DFT results

According to HSE06 + spin-orbit coupling, electron carriers in LaLiGe2 [Pnma] has a thermoelectric power at 300 K and a carrier density of 1e+18 cm⁻³ of 5 μV K⁻¹, a thermoelectric power at 300 K and a carrier density of 1e+19 cm⁻³ of 5 μV K⁻¹, a thermoelectric power at 300 K and a carrier density of 1e+20 cm⁻³ of 5 μV K⁻¹ and a thermoelectric power at 300 K and a carrier density of 1e+21 cm⁻³ of 1 μV K⁻¹.
According to r²SCAN + spin-orbit coupling, electron carriers in stannite SnBeCu2S4 (remark: The undoped crystal's own electrons and holes change the coefficient by 10 μV/K or more up to 10¹⁸ per cm³ at 600 K and up to 10¹⁹ at 900 K, and the second set's often at heavier doping and lower temperature too. Those values hang on the gap, and on giving electrons and holes the same relaxation time. r2SCAN usually makes a gap too narrow. HSE06 gives these bands a gap of 1.16 eV) has a thermoelectric power at 300 K and a carrier density of 1e+18 cm⁻³ of -293 μV K⁻¹, a thermoelectric power at 300 K and a carrier density of 1e+19 cm⁻³ of -138 μV K⁻¹, a thermoelectric power at 300 K and a carrier density of 1e+20 cm⁻³ of -97 μV K⁻¹ and a thermoelectric power at 300 K and a carrier density of 1e+21 cm⁻³ of -29 μV K⁻¹.
At the r²SCAN + spin-orbit coupling level, holes in the valence band of Ba3CoC3N3 [P6_3/m] (remark: The undoped crystal's own electrons and holes change the coefficient by 10 μV/K or more up to 10¹⁸ per cm³ at 600 K and up to 10¹⁹ at 900 K, and the second set's often at heavier doping and lower temperature too. Those values hang on the gap, and on giving electrons and holes the same relaxation time. r2SCAN usually makes a gap too narrow. HSE06 gives these bands a gap of 1.18 eV) shows a thermoelectric power at 300 K and a carrier density of 1e+18 cm⁻³ of 680 μV K⁻¹, a thermoelectric power at 300 K and a carrier density of 1e+19 cm⁻³ of 481 μV K⁻¹, a thermoelectric power at 300 K and a carrier density of 1e+20 cm⁻³ of 284 μV K⁻¹ and a thermoelectric power at 300 K and a carrier density of 1e+21 cm⁻³ of 92 μV K⁻¹.
According to HSE06 + spin-orbit coupling, holes in the valence band of anti-NiAs-type NbN has a thermoelectric power at 300 K and a carrier density of 1e+18 cm⁻³ of 7 μV K⁻¹, a thermoelectric power at 300 K and a carrier density of 1e+19 cm⁻³ of 7 μV K⁻¹, a thermoelectric power at 300 K and a carrier density of 1e+20 cm⁻³ of 7 μV K⁻¹ and a thermoelectric power at 300 K and a carrier density of 1e+21 cm⁻³ of 8 μV K⁻¹.
At the r²SCAN + spin-orbit coupling level, holes in the valence band of AsO2 [Pnma] shows a thermoelectric power at 300 K and a carrier density of 1e+18 cm⁻³ of 737 μV K⁻¹, a thermoelectric power at 300 K and a carrier density of 1e+19 cm⁻³ of 539 μV K⁻¹, a thermoelectric power at 300 K and a carrier density of 1e+20 cm⁻³ of 341 μV K⁻¹ and a thermoelectric power at 300 K and a carrier density of 1e+21 cm⁻³ of 146 μV K⁻¹.
According to r²SCAN + spin-orbit coupling, electrons in SrZr4(AsO4)6 [R-3] has a thermoelectric power at 300 K and a carrier density of 1e+18 cm⁻³ of -678 μV K⁻¹, a thermoelectric power at 300 K and a carrier density of 1e+19 cm⁻³ of -480 μV K⁻¹, a thermoelectric power at 300 K and a carrier density of 1e+20 cm⁻³ of -281 μV K⁻¹ and a thermoelectric power at 300 K and a carrier density of 1e+21 cm⁻³ of -80 μV K⁻¹.
According to r²SCAN + spin-orbit coupling, holes in AgNO3 [R3c] has a thermoelectric power at 300 K and a carrier density of 1e+18 cm⁻³ of 790 μV K⁻¹, a thermoelectric power at 300 K and a carrier density of 1e+19 cm⁻³ of 592 μV K⁻¹, a thermoelectric power at 300 K and a carrier density of 1e+20 cm⁻³ of 394 μV K⁻¹ and a thermoelectric power at 300 K and a carrier density of 1e+21 cm⁻³ of 199 μV K⁻¹.
At the r²SCAN + spin-orbit coupling level, electrons in fluorite CdF2 [Fm-3m] shows a thermoelectric power at 300 K and a carrier density of 1e+18 cm⁻³ of -378 μV K⁻¹, a thermoelectric power at 300 K and a carrier density of 1e+19 cm⁻³ of -189 μV K⁻¹ and a thermoelectric power at 300 K and a carrier density of 1e+20 cm⁻³ of -56 μV K⁻¹.